Simulation summary

Compound	Symmetry	Case	Theory	Result	lab value
FeRbSe2	C2/c	-	HSE06	computed widest gap near the Fermi level 2.147 eV; computed gap between filled and empty levels 2.147 eV; largest spin moment on one atom 3.736 μB	ordered moment 2.66 μB (for Fe, moment perpendicular to chain)
VZr2Hf2S10	C2/m	Ti-for-Zr substitution, 1 in every 4 substituted	rVV10	density of states within about 0.4 eV of the Fermi level 0.249 states/eV per atom; spin polarisation near the Fermi level 61.57 %; net spin moment of the cell 2 μB; largest spin moment on one atom 0.982 μB	-
SnMg7	I4/mmm	Al-for-Sn substitution, 1 in every 9 substituted	LDA	density of states within about 0.4 eV of the Fermi level 0.397 states/eV per atom	-
Cs2Cd2AsBi	P4mm	neutral Cs interstitial, relative to the pure elements, supercell of 24 atoms	GGA-PBEsol	formation energy 1.68 eV	-